Relaxed structures from a DFT study of SiH3SiH2 adsorbed on Ni-terminated δ-Ni2Si(100) (axes b < a < c) precovered with 5.7 Cl per nm²

They can include metastable forms and reference structures, such as a clean host or a free molecule. Learned potentials proposed many of the starting structures, and made any amorphous part.

A slab (Cl6H5Ni48Si26), relaxed in rev-vdW-DF2 with the first 32 atoms held:
85
Lattice="10.2355 0 0 -0.551 10.2207 0 0 0 22.5" pbc="T T F"
Ni 0.311 1.679 6
Ni 7.85 4.234 6
Ni 5.154 6.789 6
Ni 2.457 9.344 6
Ni 4.737 0.949 6.646
Ni 2.041 3.504 6.646
Ni 9.58 6.059 6.646
Ni 6.883 8.614 6.646
Si 9.008 0.055 6.872
Si 6.311 2.61 6.872
Si 3.615 5.165 6.872
Si 0.918 7.72 6.872
Si 2.542 1.332 7.232
Si -0.155 3.887 7.232
Si 7.384 6.443 7.232
Si 4.687 8.998 7.232
Ni 8.507 2.226 7.459
Ni 5.81 4.782 7.459
Ni 3.114 7.337 7.459
Ni 0.417 9.892 7.459
Ni 6.777 0.401 8.104
Ni 4.081 2.956 8.104
Ni 1.384 5.511 8.104
Ni 8.923 8.067 8.104
Ni 0.762 2.154 8.508
Ni 8.3 4.709 8.508
Ni 5.604 7.264 8.508
Ni 2.907 9.819 8.508
Ni 9.268 0.329 9.154
Ni 6.571 2.884 9.154
Ni 3.874 5.439 9.154
Ni 1.178 7.994 9.154
Si 4.984 1.213 9.283
Si 2.291 3.765 9.283
Si 9.83 6.322 9.301
Si 7.132 8.878 9.301
Si 6.067 5.052 9.75
Si 0.669 10.157 9.743
Si 8.757 2.475 9.783
Si 3.348 7.6 9.783
Ni 2.786 1.59 9.916
Ni 0.092 4.136 9.904
Ni 7.639 6.712 9.939
Ni 4.922 9.258 9.904
Ni 9.372 8.54 10.541
Ni 7.207 0.843 10.553
Ni 4.517 3.417 10.555
Ni 1.802 5.965 10.553
Ni 5.168 6.793 11.05
Ni 0.343 1.666 11.093
Ni 7.854 4.249 11.05
Ni 2.443 9.375 11.093
Ni 4.706 0.941 11.523
Ni 2.035 3.472 11.523
Ni 9.589 5.991 11.539
Ni 6.815 8.62 11.539
Si 6.273 2.585 11.889
Si 3.592 5.125 11.889
Si 0.852 7.677 11.97
Si 8.417 10.207 11.969
Si 7.346 6.402 12.235
Si 2.501 1.288 12.286
Si -0.174 3.816 12.256
Si 4.617 8.975 12.256
Ni 8.471 2.178 12.36
Ni 3.068 7.298 12.36
Ni 5.791 4.761 12.46
Ni 0.375 9.848 12.526
Ni 8.907 8.049 12.876
Ni 6.762 0.454 13.005
Ni 4.12 2.997 13.001
Ni 1.439 5.498 13.005
H 0.609 10.096 14.075
Cl 0.301 4.135 14.422
Cl 4.912 9.465 14.422
Cl 2.953 1.764 14.464
Cl 7.902 1.764 14.508
Cl 2.684 6.709 14.508
Si 7.913 7 14.548
Cl 5.298 4.241 14.566
Si -0.439 8.988 14.714
H 8.497 5.837 15.272
H 6.721 7.524 15.272
H 0.532 8.245 15.565
H 8.999 9.918 15.563

A slab (Cl6H5Ni48Si26), relaxed in rev-vdW-DF2 with the first 32 atoms held:
85
Lattice="10.2355 0 0 -0.551 10.2207 0 0 0 22.5" pbc="T T F"
Ni 0.311 1.679 6
Ni 7.85 4.234 6
Ni 5.154 6.789 6
Ni 2.457 9.344 6
Ni 4.737 0.949 6.646
Ni 2.041 3.504 6.646
Ni 9.58 6.059 6.646
Ni 6.883 8.614 6.646
Si 9.008 0.055 6.872
Si 6.311 2.61 6.872
Si 3.615 5.165 6.872
Si 0.918 7.72 6.872
Si 2.542 1.332 7.232
Si -0.155 3.887 7.232
Si 7.384 6.443 7.232
Si 4.687 8.998 7.232
Ni 8.507 2.226 7.459
Ni 5.81 4.782 7.459
Ni 3.114 7.337 7.459
Ni 0.417 9.892 7.459
Ni 6.777 0.401 8.104
Ni 4.081 2.956 8.104
Ni 1.384 5.511 8.104
Ni 8.923 8.067 8.104
Ni 0.762 2.154 8.508
Ni 8.3 4.709 8.508
Ni 5.604 7.264 8.508
Ni 2.907 9.819 8.508
Ni 9.268 0.329 9.154
Ni 6.571 2.884 9.154
Ni 3.874 5.439 9.154
Ni 1.178 7.994 9.154
Si 4.991 1.213 9.285
Si 2.29 3.766 9.272
Si 9.829 6.324 9.283
Si 7.135 8.88 9.299
Si 3.367 7.604 9.728
Si 8.749 2.497 9.771
Si 6.048 5.045 9.759
Si 0.666 10.132 9.791
Ni 2.79 1.581 9.88
Ni 0.098 4.154 9.908
Ni 7.621 6.697 9.903
Ni 4.933 9.256 9.906
Ni 7.192 0.862 10.557
Ni 4.519 3.406 10.58
Ni 1.826 5.997 10.555
Ni 9.355 8.486 10.555
Ni 0.32 1.696 11.059
Ni 7.841 4.268 11.085
Ni 5.144 6.825 11.062
Ni 2.498 9.3 11.109
Ni 4.706 0.928 11.526
Ni 2.035 3.435 11.502
Ni 9.562 6.036 11.518
Ni 6.841 8.588 11.545
Si 8.955 0.008 11.89
Si 3.545 5.112 11.877
Si 6.251 2.581 11.95
Si 0.897 7.632 12.029
Si 2.478 1.241 12.198
Si 10.027 3.828 12.23
Si 7.372 6.425 12.248
Si 4.643 8.986 12.267
Ni 0.362 9.824 12.332
Ni 8.462 2.188 12.377
Ni 5.75 4.783 12.407
Ni 3.106 7.275 12.533
Ni 1.395 5.469 12.927
Ni 6.795 0.444 13.008
Ni 8.929 8.107 13.005
Ni 4.094 2.945 13.068
H 6.016 5.224 13.952
H 3.674 7.388 14.063
H 5.001 2.933 14.342
Cl 2.651 1.702 14.37
Cl 0.171 4.33 14.437
Cl 7.991 1.732 14.529
Si 2.914 6.039 14.527
Cl 7.783 6.873 14.475
Cl -0.037 9.299 14.511
Cl 5.018 9.51 14.48
Si 4.754 4.562 14.649
H 2.29 6.421 15.835
H 5.342 4.355 16.012

A slab (Cl6H5Ni48Si26), relaxed in rev-vdW-DF2 with the first 32 atoms held:
85
Lattice="10.2355 0 0 -0.551 10.2207 0 0 0 22.5" pbc="T T F"
Ni 0.311 1.679 6
Ni 7.85 4.234 6
Ni 5.154 6.789 6
Ni 2.457 9.344 6
Ni 4.737 0.949 6.646
Ni 2.041 3.504 6.646
Ni 9.58 6.059 6.646
Ni 6.883 8.614 6.646
Si 9.008 0.055 6.872
Si 6.311 2.61 6.872
Si 3.615 5.165 6.872
Si 0.918 7.72 6.872
Si 2.542 1.332 7.232
Si -0.155 3.887 7.232
Si 7.384 6.443 7.232
Si 4.687 8.998 7.232
Ni 8.507 2.226 7.459
Ni 5.81 4.782 7.459
Ni 3.114 7.337 7.459
Ni 0.417 9.892 7.459
Ni 6.777 0.401 8.104
Ni 4.081 2.956 8.104
Ni 1.384 5.511 8.104
Ni 8.923 8.067 8.104
Ni 0.762 2.154 8.508
Ni 8.3 4.709 8.508
Ni 5.604 7.264 8.508
Ni 2.907 9.819 8.508
Ni 9.268 0.329 9.154
Ni 6.571 2.884 9.154
Ni 3.874 5.439 9.154
Ni 1.178 7.994 9.154
Si 4.991 1.21 9.288
Si 2.289 3.774 9.292
Si 9.828 6.323 9.3
Si 7.128 8.878 9.279
Si 6.067 5.051 9.744
Si 8.745 2.49 9.773
Si 3.362 7.573 9.775
Si 0.679 10.156 9.756
Ni 2.797 1.604 9.907
Ni 0.081 4.149 9.905
Ni 7.629 6.708 9.917
Ni 4.927 9.246 9.91
Ni 9.35 8.538 10.548
Ni 7.203 0.856 10.553
Ni 4.541 3.421 10.55
Ni 1.8 5.95 10.594
Ni 0.313 1.664 11.033
Ni 2.486 9.341 11.049
Ni 7.874 4.277 11.065
Ni 5.184 6.783 11.114
Ni 4.743 0.894 11.532
Ni 1.96 3.451 11.522
Ni 6.864 8.61 11.521
Ni 9.57 6.083 11.555
Si 8.984 0.031 11.893
Si 6.247 2.55 11.949
Si 3.602 5.097 11.924
Si 0.884 7.728 11.866
Si 2.558 1.272 12.196
Si 9.994 3.886 12.242
Si 7.331 6.431 12.269
Si 4.643 8.932 12.262
Ni 8.468 2.2 12.376
Ni 3.046 7.266 12.382
Ni 0.42 9.897 12.441
Ni 5.804 4.699 12.481
Ni 3.981 2.959 12.928
Ni 6.803 0.427 13.013
Ni 8.944 8.182 13.001
Ni 1.511 5.224 13.147
H 6.402 4.729 13.959
Si 2.298 3.288 14.364
Cl 7.616 7.073 14.425
Cl 4.96 9.405 14.42
Cl 8.141 1.544 14.509
H 1.311 2.173 14.529
Cl 9.966 4.628 14.483
Cl 2.524 6.787 14.515
Cl -0.004 9.34 14.545
Si 5.141 3.89 14.632
H 5.934 2.955 15.478
H 4.575 4.971 15.488
H 2.456 3.867 15.738

A slab (Cl6H5Ni48Si26), relaxed in rev-vdW-DF2 with the first 32 atoms held:
85
Lattice="10.2355 0 0 -0.551 10.2207 0 0 0 22.5" pbc="T T F"
Ni 0.311 1.679 6
Ni 7.85 4.234 6
Ni 5.154 6.789 6
Ni 2.457 9.344 6
Ni 4.737 0.949 6.646
Ni 2.041 3.504 6.646
Ni 9.58 6.059 6.646
Ni 6.883 8.614 6.646
Si 9.008 0.055 6.872
Si 6.311 2.61 6.872
Si 3.615 5.165 6.872
Si 0.918 7.72 6.872
Si 2.542 1.332 7.232
Si -0.155 3.887 7.232
Si 7.384 6.443 7.232
Si 4.687 8.998 7.232
Ni 8.507 2.226 7.459
Ni 5.81 4.782 7.459
Ni 3.114 7.337 7.459
Ni 0.417 9.892 7.459
Ni 6.777 0.401 8.104
Ni 4.081 2.956 8.104
Ni 1.384 5.511 8.104
Ni 8.923 8.067 8.104
Ni 0.762 2.154 8.508
Ni 8.3 4.709 8.508
Ni 5.604 7.264 8.508
Ni 2.907 9.819 8.508
Ni 9.268 0.329 9.154
Ni 6.571 2.884 9.154
Ni 3.874 5.439 9.154
Ni 1.178 7.994 9.154
Si 4.982 1.203 9.267
Si 2.283 3.763 9.26
Si 7.141 8.88 9.312
Si 9.839 6.343 9.357
Si 8.739 2.497 9.766
Si 6.069 5.054 9.751
Si 3.346 7.589 9.75
Si 0.656 10.115 9.807
Ni 2.772 1.559 9.91
Ni 0.088 4.164 9.905
Ni 7.637 6.714 9.93
Ni 4.926 9.241 9.909
Ni 4.524 3.398 10.496
Ni 7.204 0.849 10.552
Ni 1.787 6.025 10.599
Ni 9.388 8.473 10.626
Ni 0.29 1.72 11.011
Ni 7.88 4.286 11.067
Ni 5.163 6.805 11.051
Ni 2.482 9.273 11.124
Ni 4.714 0.889 11.499
Ni 1.98 3.43 11.47
Ni 9.574 6.056 11.612
Ni 6.828 8.608 11.554
Si 3.569 5.081 11.819
Si 8.936 0.012 11.945
Si 6.245 2.57 11.907
Si 2.56 1.332 12.289
Si -0.201 3.833 12.253
Si 7.311 6.425 12.265
Si 4.613 8.981 12.267
Ni 0.349 9.871 12.266
Ni 8.451 2.205 12.362
Ni 5.782 4.738 12.404
Si 0.868 7.629 12.419
Ni 3.131 7.231 12.529
Ni 4.089 2.946 12.822
Ni 6.752 0.485 13.016
Ni 1.487 5.384 12.961
Ni 8.796 8.133 13.07
H 6.183 4.881 13.912
H 3.838 7.277 14.015
Cl 1.682 0.742 14.207
H 3.971 2.759 14.365
Cl 8.033 1.692 14.521
Cl 0.234 4.244 14.462
Si 4.734 4.289 14.528
Si 3.07 5.952 14.526
Cl 7.285 7.161 14.454
Cl 4.837 9.651 14.455
Cl 0.199 7.91 14.663
H 5.372 3.924 15.831
H 2.484 6.372 15.838

A slab (Cl6H5Ni48Si26), relaxed in rev-vdW-DF2 with the first 32 atoms held:
85
Lattice="10.2355 0 0 -0.551 10.2207 0 0 0 22.5" pbc="T T F"
Ni 0.311 1.679 6
Ni 7.85 4.234 6
Ni 5.154 6.789 6
Ni 2.457 9.344 6
Ni 4.737 0.949 6.646
Ni 2.041 3.504 6.646
Ni 9.58 6.059 6.646
Ni 6.883 8.614 6.646
Si 9.008 0.055 6.872
Si 6.311 2.61 6.872
Si 3.615 5.165 6.872
Si 0.918 7.72 6.872
Si 2.542 1.332 7.232
Si -0.155 3.887 7.232
Si 7.384 6.443 7.232
Si 4.687 8.998 7.232
Ni 8.507 2.226 7.459
Ni 5.81 4.782 7.459
Ni 3.114 7.337 7.459
Ni 0.417 9.892 7.459
Ni 6.777 0.401 8.104
Ni 4.081 2.956 8.104
Ni 1.384 5.511 8.104
Ni 8.923 8.067 8.104
Ni 0.762 2.154 8.508
Ni 8.3 4.709 8.508
Ni 5.604 7.264 8.508
Ni 2.907 9.819 8.508
Ni 9.268 0.329 9.154
Ni 6.571 2.884 9.154
Ni 3.874 5.439 9.154
Ni 1.178 7.994 9.154
Si 4.993 1.21 9.338
Si 2.303 3.77 9.293
Si 9.822 6.335 9.311
Si 7.138 8.879 9.433
Si 8.752 2.487 9.734
Si 6.048 5.036 9.767
Si 3.355 7.588 9.77
Si 0.657 10.137 9.763
Ni 2.786 1.588 9.902
Ni 0.096 4.153 9.861
Ni 7.623 6.699 9.972
Ni 4.947 9.261 9.959
Ni 7.24 0.881 10.618
Ni 4.513 3.404 10.583
Ni 1.81 5.943 10.586
Ni 9.325 8.527 10.605
Ni 0.328 1.727 11.012
Ni 7.915 4.25 11.014
Ni 5.218 6.863 10.985
Ni 2.53 9.425 10.997
Ni 2.027 3.464 11.531
Ni 4.738 0.958 11.607
Ni 9.569 6.03 11.557
Ni 6.839 8.573 11.834
Si 8.99 0.073 11.892
Si 6.33 2.62 11.915
Si 0.904 7.681 11.906
Si 3.568 5.113 11.963
Si -0.17 3.848 12.133
Si 2.526 1.31 12.232
Ni 5.769 4.76 12.243
Ni 3.071 7.278 12.24
Si 7.397 6.407 12.337
Si 4.643 9.009 12.305
Ni 0.371 9.836 12.265
Ni 8.513 2.235 12.52
Ni 4.016 2.945 13.036
Ni 1.314 5.38 13.042
Ni 6.754 0.497 13.138
Ni 9.022 7.934 13.11
H 8.904 2.765 13.959
Si 7.154 8.947 14.129
Cl 1.808 0.514 14.188
Cl 3.775 8.177 14.217
Cl 6.632 5.428 14.253
H 8.729 8.884 14.422
Cl 5.073 1.514 14.47
Cl 2.677 4.172 14.496
Cl -0.003 6.531 14.522
Si 8.274 1.364 14.683
H 9.553 0.859 15.258
H 6.555 8.27 15.315
H 7.505 2.006 15.785

A slab (Cl6Ni48Si24), relaxed in rev-vdW-DF2 with the first 32 atoms held:
78
Lattice="10.2355 0 0 -0.551 10.2207 0 0 0 22.5" pbc="T T F"
Ni 0.311 1.679 6
Ni 7.85 4.234 6
Ni 5.154 6.789 6
Ni 2.457 9.344 6
Ni 4.737 0.949 6.646
Ni 2.041 3.504 6.646
Ni 9.58 6.059 6.646
Ni 6.883 8.614 6.646
Si 9.008 0.055 6.872
Si 6.311 2.61 6.872
Si 3.615 5.165 6.872
Si 0.918 7.72 6.872
Si 2.542 1.332 7.232
Si -0.155 3.887 7.232
Si 7.384 6.443 7.232
Si 4.687 8.998 7.232
Ni 8.507 2.226 7.459
Ni 5.81 4.782 7.459
Ni 3.114 7.337 7.459
Ni 0.417 9.892 7.459
Ni 6.777 0.401 8.104
Ni 4.081 2.956 8.104
Ni 1.384 5.511 8.104
Ni 8.923 8.067 8.104
Ni 0.762 2.154 8.508
Ni 8.3 4.709 8.508
Ni 5.604 7.264 8.508
Ni 2.907 9.819 8.508
Ni 9.268 0.329 9.154
Ni 6.571 2.884 9.154
Ni 3.874 5.439 9.154
Ni 1.178 7.994 9.154
Si 4.993 1.209 9.316
Si 2.301 3.769 9.318
Si 9.825 6.333 9.301
Si 7.134 8.88 9.394
Si 8.747 2.462 9.78
Si 6.045 5.037 9.77
Si 3.345 7.58 9.774
Si 0.64 10.135 9.782
Ni 2.782 1.588 9.901
Ni 0.093 4.141 9.881
Ni 7.629 6.694 9.95
Ni 4.916 9.246 9.948
Ni 7.209 0.795 10.56
Ni 4.506 3.413 10.588
Ni 1.821 5.933 10.598
Ni 9.292 8.575 10.598
Ni 0.408 1.737 11.013
Ni 7.904 4.294 11.028
Ni 5.215 6.866 10.993
Ni 2.505 9.415 11.003
Ni 9.584 6.017 11.525
Ni 4.691 0.95 11.558
Ni 2.046 3.484 11.574
Ni 6.85 8.595 11.695
Si 6.315 2.6 11.915
Si 0.891 7.701 11.888
Si 3.569 5.119 12.021
Ni 8.524 2.176 12.186
Si -0.174 3.844 12.181
Ni 5.77 4.765 12.241
Ni 3.075 7.295 12.247
Si 2.537 1.317 12.265
Si 7.382 6.469 12.323
Si 4.705 9.021 12.331
Ni 0.352 9.861 12.28
Si 8.341 10.166 12.322
Ni 6.685 0.528 12.991
Ni 9.017 7.945 13.006
Ni 4.095 2.91 13.064
Ni 1.276 5.446 13.071
Cl 1.801 0.541 14.217
Cl 6.605 5.564 14.223
Cl 3.851 8.168 14.212
Cl 5.427 1.622 14.537
Cl 2.734 4.234 14.486
Cl -0.07 6.72 14.527
